{"compound": "O vacancy near the a-HfO₂/monolayer-WS₂ interface", "system": "distance to interface 1 = 2.1 Å, in a-HfO₂, Hf coordination number 3", "method": "HSE06+D3(BJ)", "remark": "one site in one model; shallow levels aren't counted; a lower structure may be missing", "equilibrium defect charge for any Fermi-level position within the band gap of monolayer WS₂ [e]": 2}